First-principles data

AlBrI2* → AlI2* + Br* on the Al-terminated D0₂₃ ZrAl3(110) surface / rev-vdW-DF2 (remark: this method puts whole depositions too far uphill) / energy of reaction with all species adsorbed separately -0.13 eV
otherwise unpassivated Ge(001)-(2×1), reaction SiH2CH3* → SiH2* + CH3* (decomposition of an adsorbed fragment; the group's CH3 moves to a surface Ge atom that is two bonds from its site, and its Si atom bonds to a surface Ge atom that is two bonds from its site) at the two atoms of one dimer (Ge-SiH2CH3 and Ge-H), 2.56 nm² surface cell / rev-vdW-DF2//r2SCAN+rVV10 (remark: not checked against measurements; the reference surface relaxed to a lower form) / best-site reaction energy to the product, among the sites sampled 0.12 eV
unpassivated surface of amorphous InGaZnO4, etch step *GaCl + *O + HCl(g) → *GaCl-Cl + *O-H (HCl splitting its H-Cl bond; once the site has reacted with 1 HCl), initial-state d(Ga–O) = 1.82, 1.85, 1.87 Å, d(Ga–Cl) = 2.14 Å, 1.16 nm² surface cell / r2SCAN+rVV10 (remark: not checked against measurements; one patch of a glass that a learned potential made; other bonds change too) / reaction energy at the most favourable site found (product relative to separated reactants) -1.08 eV
the reaction SiH3Cl* → SiH2Cl* + H* on Si-terminated tetragonal MoSi2(112) precovered with 5.6 I per nm², 1.24 nm² cell / RPBE//rev-vdW-DF2 (remark: not checked against measurements; the surface itself rearranges; the layer rearranges into a higher form than its reference, and a lower one may exist; an adsorbed state may be short-lived; the search may have missed a lower arrangement of the layer) / energy of reaction with all species adsorbed separately 1.20 eV
phosphosilicate glass with one P to eight Si (modelled as Si32P4O74), reaction P-O + HBr → P-Br + H-O of one molecule with one P-O bond, at one 1.56 Å bond picked as typical, with the attacked P bonded to 4 O, and the leaving O to 1 P and 1 Si at an angle of 127° to the bond / rev-vdW-DF2 on r2SCAN+rVV10 geometries (remark: the same calculation in r2SCAN+rVV10 missed its lab check on reaction energies; the glass is a bond-switching model) / reaction energy relative to the gas-phase molecule and the pristine glass (negative = exothermic) 0.60 eV
the reaction HCOOH* → HCOO* + H* on Mo(321) precovered with 5.4 I per nm², 1.11 nm² cell / RPBE//rev-vdW-DF2 (remark: not checked against measurements; the layer rearranges into a higher form than its reference, and a lower one may exist) / energy of reaction with all species adsorbed separately -1.32 eV
the reaction CHCCHCC* → CHCC* + CHC* on Al-terminated NiAl(100) / rev-vdW-DF2 (remark: not checked against measurements) / energy of reaction with all species adsorbed separately -0.02 eV
LaF3(0001), ligand transfer F* + AlH(CH3)2 → H* + AlF(CH3)2, which hands H to a top La atom (originally bonded to 9 F), 1.33 nm² cell / RPBE//r2SCAN+rVV10 (remark: not checked against measurements; a ligand lies under the surface in that form) / reaction energy ΔE = E(separated products) − E(separated reactants), lowest-energy surface structure found 0.03 eV
α-cristobalite SiO2(101) at a hydroxyl coverage of 4.9 nm⁻² (one OH per silanol Si), reaction O-SiH2(NEt2)* + H2O2 → O-SiH2(OOH)* + HNEt2 (co-reactant's ligand exchange; following O-H* + SiH2(NEt2)2 → O-SiH2(NEt2)* + HNEt2; the grafted Si is bonded to one O of the surface), 1.63 nm² supercell / HSE06-D3(BJ)//r2SCAN+rVV10 with a CCSD(T) cluster correction (remark: not checked against measurements; other bonds change too) / overall reaction energy ΔE (isolated reactants → isolated products) -0.28 eV / E(adsorbed products before desorption) − E(separated reactants) -1.04 eV / desorption energy E_des of the gaseous product 0.76 eV
decomposition of the PH adsorbate to H and P adatoms on platinum (111) / r2SCAN+rVV10//rev-vdW-DF2 (remark: not checked against measurements) / energy of reaction with all species adsorbed separately -0.43 eV
cyclo[CHCHCHCHCHCHCHCH](ads) → cyclo[CCHCHCHCHCHCHCH](ads) + H(ads) on Al/Cu-terminated CuAl(001) (η2 phase, axes b < c < a) / r2SCAN+rVV10//rev-vdW-DF2 (remark: not checked against measurements) / energy of reaction with all species adsorbed separately 0.94 eV
the reaction SiCl2N(CH3)2* → SiClN(CH3)2* + Cl* on Si-terminated Mo5Si3(110) / RPBE//rev-vdW-DF2 (remark: not checked against measurements) / energy of reaction with all species adsorbed separately -0.67 eV